harmonic transition-state theory on RPBE//rev-vdW-DF2 gives bond scission in MoF3* yielding MoF2* + F* on hexagonal MoSi2(10-11) terminated by Si atoms (remark: the saddle has no imaginary mode on a rigid slab; the barrier may be too low, as DFT didn't follow the whole path; the barrier may be far too high, as the path may not begin at the reactant's lowest pose; the path may not begin at the reactant's pose) a log10 of the reverse reaction rate per site in s⁻¹ at unit coverages and 300 °C of 3.1.
harmonic transition-state theory on r²SCAN+rVV10//rev-vdW-DF2 predicts that the reaction Rh(Me-amd)(CO)2* → Rh(CH3NC(CH3)NCH2)(CO)2* + H* on Rh(111) (Me-amd: N,N'-dimethylacetamidinate) (remark: the same calculation in rev-vdW-DF2 missed its lab check on barriers; a bond is so stretched that an adsorbate may be little more than its pieces; a ligand is bound by another atom than usual; the slab's lower magnetic state isn't used) has a log10 of the reverse reaction rate per site in s⁻¹ at unit coverages and 300 °C of 4.4.
harmonic transition-state theory on r²SCAN+rVV10//rev-vdW-DF2 gives the reaction SiCl2* → SiCl* + Cl* on Mo(321) (remark: the same calculation in rev-vdW-DF2 missed its lab check on barriers; no saddle, as the path falls straight to the products; a reactant or product has no intact minimum; further bonds break past the saddle) a log10 of the reverse reaction rate per site in s⁻¹ at unit coverages and 300 °C of 1.5.
harmonic transition-state theory on optB88-vdW//rev-vdW-DF2 gives the reaction cyclo[CH(SiH3)CHCHCHCH]* → cyclo[CH(SiH2)CHCHCHCH]* + H* on Si/Ti-terminated C54-TiSi2(131) (axes a < b < c) (remark: the same calculation in rev-vdW-DF2 missed its lab check on barriers; an adsorbate has partly split) a log10 of the reverse reaction rate per site in s⁻¹ at unit coverages and 300 °C of 12.4.
harmonic transition-state theory on optB88-vdW//rev-vdW-DF2 gives the dissociation step *CHCC → *CH + *C2 on the Al-terminated (001) facet of theta-phase CuAl2 (remark: the same calculation in rev-vdW-DF2 missed its lab check on barriers) a log10 of the reverse reaction rate per site in s⁻¹ at unit coverages and 300 °C of 0.3.
harmonic transition-state theory on rev-vdW-DF2 predicts that Si-Si bond scission in adsorbed Si2 to give 2 Si* on Ru(0001) (remark: this method missed its lab check on barriers) has a log10 of the reverse reaction rate per site in s⁻¹ at unit coverages and 300 °C of 9.5.
harmonic transition-state theory on RPBE//rev-vdW-DF2 gives the formation of MoO2(NH)* and HBr* from MoO2(NH)Br* and H* on the (001) facet of β-Mo2N terminated by both molybdenum and nitrogen (remark: only an estimate, as no saddle converged) a log10 of the reverse reaction rate per site in s⁻¹ at unit coverages and 300 °C of 6.2.